Computed values

compound & symmetry & system & method & remark & result \\
\hline
galena (PbS) & Fm-3m & -0.5% uniaxial strain along [110] & MACE-MPA-0 (machine-learned potential) & - & energy difference ΔE with respect to the unstrained lattice 0.109 meV per atom; uniaxial normal stress (compression negative) -0.258 GPa \\
CN$_5$Ta$_6$ & P-31m, trigonal & - & HSE12 & - & theoretical energy gap 0.0 eV \\
cadmium scandium germanide Cd$_2$ScGe & P4/mmm, tetragonal & - & r2SCAN meta-GGA & - & formation enthalpy -0.3 eV/atom \\
Al$_2$Ga$_2$SeTe$_5$ & P1, triclinic & - & DFT (PBEsol) & doubtful & average high-frequency dielectric constant 9.336; orientationally averaged refractive index in the long-wavelength limit 3.055 \\